First-principles data

Calculations on tetragonal CdRb2F4 (I4/mmm) with DFT-r2SCAN yield a mean atomic volume of 19.3 Å³/atom.

Calculations on tetragonal Al2PtNi (P4/mmm) with DFT-PBEsol yield a mean atomic volume of 13.1 Å³/atom.

With DFT-HSE06, we obtain for orthorhombic Ga2In2AsP3 (Pmm2) a mean atomic volume of 23.6 Å³/atom.

Calculations on tetragonal Ag8ScZr (P4/m) with optB88-vdW yield a mean atomic volume of 18.1 Å³/atom.

With DFT-PBEsol, we obtain for monoclinic Nb2MoTaTi2C6 (C2) (biaxially strained by -0.5% in the (001) plane) a mean atomic volume of 10.4 Å³/atom.

With BEEF-vdW, we obtain for orthorhombic Zr3HfC2N2 (Cmmm) a mean atomic volume of 12.5 Å³/atom.

With PET-MAD-S 1.6 (machine-learned potential), we obtain for monoclinic ZnSn2CdTe4 (C2/m) a mean atomic volume of 28.8 Å³/atom.

With PET-OMAD-S (machine-learned potential), we obtain for BaAg2SnS2Se2 (C2) a mean atomic volume of 25.7 Å³/atom.

With PET-OMAD-S (machine-learned potential), we obtain for Pt2Cu5Ni (I4/mmm) (+1% biaxial strain in the (100) plane) a mean atomic volume of 12.3 Å³/atom.

Calculations on monoclinic AlGa3NSb3 (Pm) with SOGGA11 yield a mean atomic volume of 23.1 Å³/atom.

With BEEF-vdW, we obtain for tetragonal Pd2Ti3 (I4/mmm) a mean atomic volume of 16.4 Å³/atom.

With DFT (LDA), we obtain for Z-phase TaCrN (P4/nmm) a mean atomic volume of 10.6 Å³/atom.